Computed values

According to vdW-DF3-opt2, Cd substituting for Ta in AlB2-type TaB2 in P6/mmm (1 in 24) (remark: doubtful: it includes the strain energy of another functional's geometry) has a substitution energy of 4.5 eV. According to MACE-MPA-0 (machine-learned potential), substitutional Ga on the Ge site in Ge3 Y5 in P63/mcm (1 in 12) has a substitution energy of 0.8 eV.